Compound & Space group & Case & Theory & Result \\
\hline
Li3NpO4 & Fmmm & Ag substituting for Li (site 1 of 3), 1 in 12 & PBEsol & cell parameter a 6.321 Å; lattice constant b 8.405 Å; unit cell dimension c 12.86 Å; average of the 6 shortest interatomic distances from the doping site 2.376 Å; relative change in volume per atom 3.510 % \\
Ni$_{2}$Zr$_{3}$Ge$_{4}$ & C2/m & - & r2SCAN & cell parameter a 10.08 Å; lattice constant b 3.999 Å; unit cell dimension c 7.742 Å; density 7.651 g/cc; average nearest-neighbor distance 2.474 Å; angle β between the conventional lattice vectors a and c 108.6 deg \\
HgZn3SeTe3 & Amm2 & - & r2SCAN & cell parameter a 4.328 Å; lattice constant b 8.670 Å; unit cell dimension c 12.25 Å \\
MoAl$_{5}$ & C2/c & rhenium atom occupying a molybdenum lattice site (Re$_{Mo}$), 1 out of 6 & r2SCAN & cell parameter a 8.468 Å; lattice constant b 4.889 Å; unit cell dimension c 9.180 Å; average of the 12 shortest interatomic distances from the doping site 2.759 Å; relative change in volume per atom -0.557 % \\
BaHfAs$_{2}$ & P6$_{3}$/mmc & - & r2SCAN & cell parameter a 4.064 Å; unit cell dimension c 14.77 Å; density 7.323 g/cc; average nearest-neighbor distance 2.882 Å; smallest interatomic separation 2.763 Å \\
Ta$_{6}$CoC$_{3}$S$_{6}$ & C2/m & - & r2SCAN & cell parameter a 5.719 Å; lattice constant b 9.904 Å; unit cell dimension c 8.687 Å \\
SrSnTeO$_{6}$ & P312 & - & r2SCAN & cell parameter a 5.319 Å; unit cell dimension c 5.366 Å \\
Y$_{2}$GeO$_{5}$ & C2/c & carbon atom occupying an oxygen lattice site (C$_{O}$) (site 5 of 5), 1 out of 20 & HSE06 & cell parameter a 14.79 Å; lattice constant b 6.881 Å; unit cell dimension c 10.55 Å; mean distance between the dopant and the closest atom 1.897 Å; relative change in volume per atom 0.843 % \\
LaYAl2 & P4/mmm & - & r2SCAN & cell parameter a 3.707 Å; unit cell dimension c 7.417 Å \\
Ba4Fe3PbO12 & Im-3m & - & r2SCAN & cell parameter a 8.055 Å \\
PtAgO$_{2}$ & P2/m & - & r2SCAN & cell parameter a 6.244 Å; lattice constant b 3.091 Å; unit cell dimension c 6.356 Å; density 10.24 g/cc; average nearest-neighbor distance 2.059 Å; angle β between the conventional lattice vectors a and c 117.7 deg \\
ZrW$_{2}$O$_{8}$ & Pmn2$_{1}$ & hafnium atom occupying a zirconium lattice site (Hf$_{Zr}$), 1 out of 4 & r2SCAN & cell parameter a 5.924 Å; lattice constant b 7.295 Å; unit cell dimension c 9.191 Å; average of the 6 shortest interatomic distances from the doping site 2.066 Å; relative change in volume per atom -0.300 % \\
Zr$_{4}$Zn$_{2}$In$_{5}$ & P2/m & - & r2SCAN & cell parameter a 7.502 Å; lattice constant b 3.213 Å; unit cell dimension c 9.552 Å; density 7.742 g/cc; average nearest-neighbor distance 2.809 Å; angle β between the conventional lattice vectors a and c 94.79 deg \\
WPd$_{2}$ & I4/mmm & molybdenum atom occupying a tungsten lattice site (Mo$_{W}$), 20% Mo doping & r2SCAN & cell parameter a 2.755 Å; unit cell dimension c 11.92 Å; average of the 12 shortest interatomic distances from the doping site 2.749 Å; relative change in volume per atom -0.168 % \\
La$_{4}$Si$_{3}$ & I-43d & calcium atom occupying a lanthanum lattice site (Ca$_{La}$), 3.12% Ca doping & r2SCAN & cell parameter a 9.339 Å; average of the 9 shortest interatomic distances from the doping site 3.383 Å; relative change in volume per atom -0.242 % \\
Y$_{2}$Ir$_{4}$NiGa$_{3}$ & C222 & gold atom occupying an iridium lattice site (Au$_{Ir}$) (site 1 of 3), 1 out of 12 & PBEsol & cell parameter a 5.649 Å; lattice constant b 5.651 Å; unit cell dimension c 10.76 Å; average of the 4 shortest interatomic distances from the doping site 2.543 Å; relative change in volume per atom 0.715 % \\
scheelite-type YVO$_{4}$ & - & phosphorus atom occupying an oxygen lattice site (P$_{O}$), 1 out of 16 & HSE06 & cell parameter a 5.100 Å; unit cell dimension c 11.52 Å; mean distance between the dopant and the closest atom 2.166 Å; relative change in volume per atom 6.132 % \\
MgCe$_{2}$Si$_{2}$ & P4/mbm & lithium atom occupying a magnesium lattice site (Li$_{Mg}$), 1 out of 6 & PBEsol & cell parameter a 7.212 Å; unit cell dimension c 4.258 Å; average of the 4 shortest interatomic distances from the doping site 2.877 Å; relative change in volume per atom -0.246 % \\
MgNb$_{2}$Rh$_{3}$ & P4/mmm & - & r2SCAN & cell parameter a 2.934 Å; unit cell dimension c 10.74 Å; density 9.315 g/cc; average nearest-neighbor distance 2.725 Å; smallest interatomic separation 2.708 Å \\
rock-salt ScN & - & tantalum atom occupying a scandium lattice site (Ta$_{Sc}$), 1 out of 16 & r2SCAN & cell parameter a 4.494 Å; average of the 6 shortest interatomic distances from the doping site 2.162 Å; relative change in volume per atom -1.034 % \\
MgTaCu$_{4}$ & F-43m & - & r2SCAN & cell parameter a 6.881 Å; density 9.367 g/cc; average nearest-neighbor distance 2.571 Å; mean interatomic distance between magnesium and its 16 nearest neighbouring atoms 2.885 Å \\
Li$_{2}$Ti$_{6}$O$_{13}$ & C2/m & nitrogen atom occupying an oxygen lattice site (N$_{O}$) (site 2 of 7), 7.69% N doping & r2SCAN & cell parameter a 15.30 Å; lattice constant b 3.796 Å; unit cell dimension c 9.221 Å; average of the 4 shortest interatomic distances from the doping site 2.084 Å; relative change in volume per atom 1.235 % \\
Pb$_{3}$O$_{4}$ & Pbam & phosphorus atom occupying an oxygen lattice site (P$_{O}$) (3-fold site), 1 out of 16 & r2SCAN & cell parameter a 7.184 Å; lattice constant b 10.02 Å; unit cell dimension c 3.500 Å; average of the 3 shortest interatomic distances from the doping site 2.635 Å; relative change in volume per atom 5.572 % \\
Ta8CrMo11C8N12 & P3m1 & - & r2SCAN & cell parameter a 5.827 Å; unit cell dimension c 14.17 Å \\